GeSb$_2$Se$_4$ (R3m) / vdW-DF-cx / net spin moment: 0.0 μB per atom
InAsSe (Pnma) / r2SCANh / net spin moment: 0.0 μB per atom
neptunium disilicide (I4$_1$/amd) / r2SCAN meta-GGA / net spin moment: 0.0 μB per atom
ZrNbTe$_4$ (C2/m) / rev-vdW-DF2 / net spin moment: 0.0 μB per atom